Calculated properties

Formula & Space group & System & experiment & Functional & Remark & Result \\
\hline
Li2SbBiO6 & R3 & - & - & r2SCAN+rVV10 & doubtful & hole effective mass (harmonic mean over directions) 4.244 m_e \\
Sn7ZnO8 & Pmm2 & - & - & DFT-LDA & - & hole effective mass (harmonic mean over directions) 1.716 m_e \\
SrBaTi2O6 & P4/mmm & - & - & DFT (PBE) & doubtful & hole effective mass (harmonic mean over directions) 1.188 m_e \\
M'-yttrium tantalate & P2/c & - & - & DFT-LDA & - & hole effective mass (harmonic mean over directions) 1.984 m_e \\
MgZn5O6 & Cm & - & - & DFT (PBE) & - & hole effective mass (harmonic mean over directions) 0.610 m_e \\
Rb2Ni3S4 & Fmmm & - & - & vdW-DF-cx & doubtful & hole effective mass (harmonic mean over directions) 2.093 m_e \\
Mg5Zn2O7 & C2/m & +1.5% biaxial strain in the (100) plane & - & DFT (PBE) & doubtful & hole effective mass (harmonic mean over directions) 1.431 m_e \\
HfZrTiSiO8 & P2 & - & - & r2SCAN meta-GGA & doubtful & hole effective mass (harmonic mean over directions) 2.770 m_e \\
alpha-sodium carbonate & - & - & - & DFT (PBE) & doubtful & hole effective mass (harmonic mean over directions) 2.136 m_e \\
LaGaAlSb3 & P3m1 & - & - & DFT (PBEsol) & doubtful: the gap is so narrow that the bands may be inverted & hole effective mass (harmonic mean over directions) 0.170 m_e \\
W2SSe2Te & Cm & - & - & optB88-vdW & - & hole effective mass (harmonic mean over directions) 0.934 m_e \\
Sc2AlN3 & P-3m1 & +1.2% uniaxial strain along [0001] & - & DFT (PBEsol) & - & hole effective mass (harmonic mean over directions) 0.426 m_e \\
Sn2GeSeTe2 & P3m1 & - & - & DFT (PBE) & - & hole effective mass (harmonic mean over directions) 0.148 m_e \\
wurtzite CuCl & P63mc & -0.8% uniaxial strain along [1-100] & unstrained CuCl (F-43m): hole mass 2 m_e & DFT (PBE) & - & hole effective mass (harmonic mean over directions) 0.917 m_e; energy relative to the unstrained structure 0.123 meV/atom; uniaxial tensile stress (negative in compression) -0.245 GPa \\
PbGe4Se3Te2 & R3m & +2.4% biaxial strain in the (0001) plane, other dimensions held & - & r2SCAN meta-GGA & - & hole effective mass (harmonic mean over directions) 0.386 m_e; energy relative to the unstrained structure 9.607 meV/atom; ⟨σ∥⟩ (tension positive) 2.413 GPa \\
Mo2Se3Te & P3m1 & -1.2% biaxial strain in the (0001) plane & - & PBE+D3(BJ) & - & hole effective mass (harmonic mean over directions) 1.401 m_e; energy relative to the unstrained structure 4.091 meV/atom; ⟨σ∥⟩ (tension positive) -2.564 GPa \\
LaYIn2O6 & P3m1 & at 9 GPa & - & mBJ & - & hole effective mass (harmonic mean over directions) 3.836 m_e \\
TiO2 & Fd-3m & - & TiO2 (anatase, I41/amd): hole mass 0.8 m_e & GLLB-SC & doubtful & hole effective mass (harmonic mean over directions) 1.659 m_e \\
zinc metavanadate & C2 & +1.5% uniaxial strain along [001], other dimensions held & - & DFT (PBE) & doubtful & hole effective mass (harmonic mean over directions) 3.091 m_e \\
vacancy-ordered double perovskite Rb2TeCl6 & Fm-3m & -3.6% biaxial strain in the (001) plane & - & DFT-LDA & - & hole effective mass (harmonic mean over directions) 1.026 m_e; energy relative to the unstrained structure 11.13 meV/atom; ⟨σ∥⟩ (tension positive) -1.753 GPa \\
CaCdF4 & P4/nmm & - & - & PBE+D3(BJ) & - & hole effective mass (harmonic mean over directions) 1.220 m_e \\
B2PN & P-4m2 & -2.4% biaxial strain in the (001) plane & - & DFT (PBEsol) & doubtful: the gap is so narrow that the bands may be inverted & hole effective mass (harmonic mean over directions) 0.212 m_e \\
CaLaScO4 & I4mm & - & - & DFT (PBE) & doubtful & hole effective mass (harmonic mean over directions) 1.332 m_e \\
AlB2N3 & Cm & -1.2% biaxial strain in the (001) plane & - & DFT-LDA & - & hole effective mass (harmonic mean over directions) 1.034 m_e; energy relative to the unstrained structure 4.832 meV/atom; ⟨σ∥⟩ (tension positive) -7.160 GPa \\